With DFT-r2SCAN, we obtain for orthorhombic Mn3Fe5 (Pmm2, no. 25) a ρ of 7.27 g/cm³, an energy above the convex hull of competing phases of 143 meV/atom, a crystal binding energy relative to isolated atoms of 3.98 eV/atom and an electronic density of states at the Fermi level N(EF) of 0.65 per eV per atom. Calculations on calcium-ferrite-type CaGa2O4 with DFT-r2SCAN yield a ρ of 5.63 g/cm³, an energy above the convex hull of competing phases of 8 meV/atom and a crystal binding energy relative to isolated atoms of 5.18 eV/atom. Calculations on cubic RuSn (P2_13, no. 198) with DFT-r2SCAN yield a ρ of 10.65 g/cm³, an energy above the convex hull of competing phases of 89 meV/atom and a crystal binding energy relative to isolated atoms of 4.81 eV/atom. With DFT-r2SCAN, we obtain for ThS (Fm-3m) a ρ of 9.36 g/cm³, a crystal binding energy relative to isolated atoms of 6.49 eV/atom and an electronic density of states at the Fermi level N(EF) of 0.63 per eV per atom. Experimentally, it has a density of 9.5 g/cm³ and a cohesive energy of 6.55 eV per atom (heat of atomization). With DFT-r2SCAN, we obtain for HfZrC (C2/m) a ρ of 9.27 g/cm³, an energy above the convex hull of competing phases of 41 meV/atom, a crystal binding energy relative to isolated atoms of 7.28 eV/atom and an electronic density of states at the Fermi level N(EF) of 0.58 per eV per atom. Calculations on La2InO2 (I4/mmm) with DFT-r2SCAN yield a ρ of 5.93 g/cm³, an energy above the convex hull of competing phases of 20 meV/atom and a crystal binding energy relative to isolated atoms of 5.85 eV/atom. With DFT-r2SCAN, we obtain for GaSiO3 (P1) a ρ of 3.24 g/cm³, an energy above the convex hull of competing phases of 52 meV/atom and a crystal binding energy relative to isolated atoms of 5.67 eV/atom. Calculations on hexagonal Zr5Sn3S (P6_3/mcm, no. 193) with DFT-r2SCAN yield a ρ of 7.38 g/cm³, an energy above the convex hull of competing phases of -69 meV/atom, a crystal binding energy relative to isolated atoms of 5.56 eV/atom and an electronic density of states at the Fermi level N(EF) of 0.40 per eV per atom. With r2SCAN+U, we obtain for CaCoSi2O6 (C2/c) a ρ of 3.75 g/cm³ and an energy above the convex hull of competing phases of -9 meV/atom. Calculations on cubic KBa4B3N6 (Im-3m, no. 229) with DFT-r2SCAN yield a ρ of 4.49 g/cm³, an energy above the convex hull of competing phases of -20 meV/atom and a crystal binding energy relative to isolated atoms of 5.17 eV/atom. With DFT-r2SCAN, we obtain for alpha-tantalum hemicarbide a ρ of 14.99 g/cm³, a crystal binding energy relative to isolated atoms of 8.54 eV/atom and an electronic density of states at the Fermi level N(EF) of 0.21 per eV per atom. When Ta2C (P-3m1) is measured, the density is 15.1 g/cm³ (298 K). When Ta2C (hexagonal) is measured, the cohesive energy is 8.58 eV per atom (atomization energy from thermochemical data at 298 K). Calculations on Cs2CrF6 (I4/mmm) with DFT-r2SCAN yield a ρ of 3.98 g/cm³, an energy above the convex hull of competing phases of -49 meV/atom and a crystal binding energy relative to isolated atoms of 4.15 eV/atom.